compound, symmetry, functional, result
PtAu2Zn6, Fmmm, r2SCAN, resistivity times mean free path along worst axis 14.5 ×10⁻¹⁶ Ω m²
C1 In1 Mg1 Sc2, P4/mmm, r2SCAN, resistivity times mean free path along worst axis 16.7 ×10⁻¹⁶ Ω m²
RuIBr2, Amm2, r2SCAN+rVV10, resistivity times mean free path along worst axis 187 ×10⁻¹⁶ Ω m²
Fe8 Ir1 Zr3, R3m, r2SCAN, resistivity times mean free path along worst axis 30.5 ×10⁻¹⁶ Ω m²; spin polarisation of current 20 %
Au7 Zn2, P-3m1, r2SCAN, resistivity times mean free path along worst axis 11.2 ×10⁻¹⁶ Ω m²
Pd3Zn10, Cm, r2SCAN, resistivity times mean free path along worst axis 16.3 ×10⁻¹⁶ Ω m²
Ge1 S1 Y1, I4/mmm, r2SCAN, resistivity times mean free path along worst axis 175 ×10⁻¹⁶ Ω m²
Fe6CoGe, P4/mmm, r2SCAN, resistivity times mean free path along worst axis 11.1 ×10⁻¹⁶ Ω m²; spin polarisation of current 76 %
Ru3 Ta1, I4/mmm, r2SCAN, resistivity times mean free path along worst axis 9.36 ×10⁻¹⁶ Ω m²
Al3 Au2 Sc3, P-62m, r2SCAN, resistivity times mean free path along worst axis 25.2 ×10⁻¹⁶ Ω m²
Ag1 Ga3 Zn2, Fddd, r2SCAN, resistivity times mean free path along worst axis 16.2 ×10⁻¹⁶ Ω m²
Ca2 Ga3 Ge1 Rh4, P-4m2, r2SCAN, resistivity times mean free path along worst axis 28.8 ×10⁻¹⁶ Ω m²
Fe1 Pt6 Ru1, C2/m, r2SCAN, resistivity times mean free path along worst axis 20.8 ×10⁻¹⁶ Ω m²
PdCu4, P42/m, r2SCAN, resistivity times mean free path along worst axis 10.9 ×10⁻¹⁶ Ω m²
RhPt, P4/mmm, r2SCAN, resistivity times mean free path along worst axis 3.44 ×10⁻¹⁶ Ω m²
Hf1 P1 Sc2, Cmcm, r2SCAN, resistivity times mean free path along worst axis 98.7 ×10⁻¹⁶ Ω m²